DFT results

crystal, space group, system, theory, remark, result
B2 LuIr, -, after r2SCAN structural relaxation, HSE06 + Boltzmann transport with a constant mean free path, the same calculation in r2SCAN missed its lab check; the mean Hall coefficient's sign depends on the scattering that is assumed, apparent carrier density from the size of the mean Hall coefficient at 295 K 2.75 ×10²² cm⁻³; Hall mobility at 295 K per nm of mean free path 1.04 cm²/(V s)
Nb2CAs MAX phase, -, after r2SCAN structural relaxation, HSE06 + Boltzmann transport with a constant mean free path, the same calculation in r2SCAN missed its lab check, apparent carrier density from the size of the mean Hall coefficient at 295 K 8.08 ×10²² cm⁻³; Hall mobility at 295 K per nm of mean free path 0.598 cm²/(V s)
L12 YPt3, Pm-3m, r2SCAN structure, HSE06 + Boltzmann transport with a constant mean free path, the same calculation in r2SCAN missed its lab check, apparent carrier density from the size of the mean Hall coefficient at 295 K 2.31 ×10²² cm⁻³; Hall mobility at 295 K per nm of mean free path 2.32 cm²/(V s)
TaCoB2, Pnma, "DFT-r2SCAN optimised structure, b_0 < a_0 < c_0", PBEsol + Boltzmann transport with a constant mean free path, the same calculation in r2SCAN missed its lab check, apparent carrier density from the size of the mean Hall coefficient at 295 K 2.06 ×10²² cm⁻³; Hall mobility at 295 K per nm of mean free path 1.12 cm²/(V s)
IrGe, Pnma, "DFT-r2SCAN optimised structure, b_0 < a_0 < c_0", r2SCAN + Boltzmann transport with a constant mean free path, this method missed its lab check; so anisotropic that a polycrystal's value can lie far from the mean, apparent carrier density from the size of the mean Hall coefficient at 295 K 4.04 ×10²² cm⁻³; Hall mobility at 295 K per nm of mean free path 1.39 cm²/(V s)
Li4La3Ge4, Immm, "r²SCAN geometry, a < b < c setting", r2SCAN + Boltzmann transport with a constant mean free path, this method missed its lab check; so anisotropic that a polycrystal's value can lie far from the mean, apparent carrier density from the size of the mean Hall coefficient at 295 K 0.779 ×10²² cm⁻³; Hall mobility at 295 K per nm of mean free path 2.27 cm²/(V s)
SrAs3, C2/m, "r2SCAN-relaxed structure, c < b < a", LAK + Boltzmann transport with a constant mean free path, "the same calculation in r2SCAN missed its lab check; without dispersion, so weakly bound layers or chains may lie too far apart; its Fermi surface is small, so slight doping could change this greatly; the mean Hall coefficient's sign depends on the scattering that is assumed; so anisotropic that a polycrystal's value can lie far from the mean", apparent carrier density from the size of the mean Hall coefficient at 295 K 0.0103 ×10²² cm⁻³; Hall mobility at 295 K per nm of mean free path 3.01 cm²/(V s)
D024 TiPt3, P63/mmc, r2SCAN structure, r2SCAN + Boltzmann transport with a constant mean free path, this method missed its lab check, apparent carrier density from the size of the mean Hall coefficient at 295 K 0.232 ×10²² cm⁻³; Hall mobility at 295 K per nm of mean free path 3.73 cm²/(V s)
TaMoN, P4/nmm, after r2SCAN structural relaxation, PBEsol + Boltzmann transport with a constant mean free path, the same calculation in r2SCAN missed its lab check; the lattice has imaginary phonons at 295 K in one or more functionals; so anisotropic that a polycrystal's value can lie far from the mean, apparent carrier density from the size of the mean Hall coefficient at 295 K 2.22 ×10²² cm⁻³; Hall mobility at 295 K per nm of mean free path 2.15 cm²/(V s)
Chevrel-phase Mo3Se4, -, after r2SCAN structural relaxation, r2SCAN with spin–orbit coupling + Boltzmann transport with a constant mean free path, the same calculation in r2SCAN missed its lab check, apparent carrier density from the size of the mean Hall coefficient at 295 K 0.294 ×10²² cm⁻³; Hall mobility at 295 K per nm of mean free path 2.29 cm²/(V s)
AuGa, Pnma, "DFT-r2SCAN optimised structure, b_0 < a_0 < c_0", r2SCAN with spin–orbit coupling + Boltzmann transport with a constant mean free path, the same calculation in r2SCAN missed its lab check; so anisotropic that a polycrystal's value can lie far from the mean, apparent carrier density from the size of the mean Hall coefficient at 295 K 17.7 ×10²² cm⁻³; Hall mobility at 295 K per nm of mean free path 0.258 cm²/(V s)
NaPd3Si2, Imm2, "r²SCAN meta-GGA geometry, axes labelled b, a, c from longest to shortest", HSE06 + Boltzmann transport with a constant mean free path, the same calculation in r2SCAN missed its lab check, apparent carrier density from the size of the mean Hall coefficient at 295 K 1.03 ×10²² cm⁻³; Hall mobility at 295 K per nm of mean free path 1.94 cm²/(V s)
rock salt TaC, -, after r2SCAN structural relaxation, LAK + Boltzmann transport with a constant mean free path, the same calculation in r2SCAN missed its lab check, apparent carrier density from the size of the mean Hall coefficient at 295 K 6.36 ×10²² cm⁻³; Hall mobility at 295 K per nm of mean free path 1.41 cm²/(V s)
rutile IrO2, -, after r2SCAN structural relaxation, LAK + Boltzmann transport with a constant mean free path, the same calculation in r2SCAN missed its lab check, apparent carrier density from the size of the mean Hall coefficient at 295 K 7.98 ×10²² cm⁻³; Hall mobility at 295 K per nm of mean free path 0.653 cm²/(V s)
Hg2AsF6, C2/m, "r²SCAN meta-GGA geometry, axes labelled b, c, a from longest to shortest", r2SCAN with spin–orbit coupling + Boltzmann transport with a constant mean free path, "the same calculation in r2SCAN missed its lab check; without dispersion, so weakly bound layers or chains may lie too far apart; so anisotropic that a polycrystal's value can lie far from the mean; numerically unsure, as it hardly conducts in one direction", apparent carrier density from the size of the mean Hall coefficient at 295 K 0.254 ×10²² cm⁻³
CaAu2Si2, I4/mmm, r2SCAN structure, PBEsol + Boltzmann transport with a constant mean free path, the same calculation in r2SCAN missed its lab check, apparent carrier density from the size of the mean Hall coefficient at 295 K 23.7 ×10²² cm⁻³; Hall mobility at 295 K per nm of mean free path 0.177 cm²/(V s)
LaNiIn4, Cmcm, "r2SCAN structure, axes a < c < b", HSE06 + Boltzmann transport with a constant mean free path, the same calculation in r2SCAN missed its lab check, apparent carrier density from the size of the mean Hall coefficient at 295 K 1.95 ×10²² cm⁻³; Hall mobility at 295 K per nm of mean free path 1.60 cm²/(V s)
Heusler Cu2ZrAl, Fm-3m, r2SCAN structure, r2SCAN + Boltzmann transport with a constant mean free path, this method missed its lab check, apparent carrier density from the size of the mean Hall coefficient at 295 K 3.09 ×10²² cm⁻³; Hall mobility at 295 K per nm of mean free path 1.64 cm²/(V s)
B2 LuAu, -, after r2SCAN structural relaxation, r2SCAN with spin–orbit coupling + Boltzmann transport with a constant mean free path, the same calculation in r2SCAN missed its lab check, apparent carrier density from the size of the mean Hall coefficient at 295 K 9.72 ×10²² cm⁻³; Hall mobility at 295 K per nm of mean free path 0.569 cm²/(V s)
NbIrSi, Pnma, "DFT-r2SCAN optimised structure, b_0 < a_0 < c_0", r2SCAN + Boltzmann transport with a constant mean free path, "this method missed its lab check; the bands' parts of the mean Hall coefficient nearly cancel, so unequal scattering could change even its sign", apparent carrier density from the size of the mean Hall coefficient at 295 K 1.88 ×10²² cm⁻³; Hall mobility at 295 K per nm of mean free path 0.710 cm²/(V s)
RbBi2, Fd-3m, after r2SCAN structural relaxation, LAK + Boltzmann transport with a constant mean free path, "the same calculation in r2SCAN missed its lab check; without dispersion, so weakly bound layers or chains may lie too far apart", apparent carrier density from the size of the mean Hall coefficient at 295 K 11.4 ×10²² cm⁻³; Hall mobility at 295 K per nm of mean free path 0.378 cm²/(V s)
Ti3Pt5, Ibam, "r²SCAN meta-GGA geometry, axes labelled b, c, a from longest to shortest", r2SCAN with spin–orbit coupling + Boltzmann transport with a constant mean free path, the same calculation in r2SCAN missed its lab check, apparent carrier density from the size of the mean Hall coefficient at 295 K 2.29 ×10²² cm⁻³; Hall mobility at 295 K per nm of mean free path 1.11 cm²/(V s)
CaPdSi, P21/c, "r2SCAN structure, axes b < a < c", r2SCAN with spin–orbit coupling + Boltzmann transport with a constant mean free path, the same calculation in r2SCAN missed its lab check, apparent carrier density from the size of the mean Hall coefficient at 295 K 7.93 ×10²² cm⁻³; Hall mobility at 295 K per nm of mean free path 0.294 cm²/(V s)
ScNi4Sn, F-43m, after r2SCAN structural relaxation, r2SCAN + Boltzmann transport with a constant mean free path, "this method missed its lab check; the bands' parts of the mean Hall coefficient nearly cancel, so unequal scattering could change even its sign", apparent carrier density from the size of the mean Hall coefficient at 295 K 10.9 ×10²² cm⁻³; Hall mobility at 295 K per nm of mean free path 0.383 cm²/(V s)